First-principles data

Tin-site indium in alpha-SnS (dopant: In, 6.25%) was studied in rev-vdW-DF2, where its a-axis lattice constant equals 11.34 Å, its unit cell dimension b equals 3.996 Å, its c lattice constant equals 4.313 Å, its avg. dopant–NN distance (3 neighbors) equals 2.697 Å and its relative change in mean atomic volume equals -0.820 %.
Within PBEsol, O substituting for N in Zr3CN2 (P-3m1) (1 in 8) is found to have an a-axis lattice constant of 3.255 Å, a c lattice constant of 7.927 Å, an avg. dopant–NN distance (6 neighbors) of 2.354 Å and a relative change in mean atomic volume of 0.057 %.